Computed values

Crystal, System, Functional, Remark, Electric quadrupole coupling constant C_Q of the O-17 nucleus [MHz]
low-density amorphous structure of InGaZnO4 at 4.75 grams per cubic centimetre, "O atom (bonded to 2 In and 1 Ga; 3.94 Å from the defect) at an O vacancy (charge 0; the missing O was bonded to 3 In; nearest metals In at 1.9 Å, In at 2.0 Å, In at 3.0 Å, Zn at 3.3 Å and In at 3.6 Å)", HSE06 on r²SCAN geometries, such values missed their lab check; a learned potential made the glass, 4.59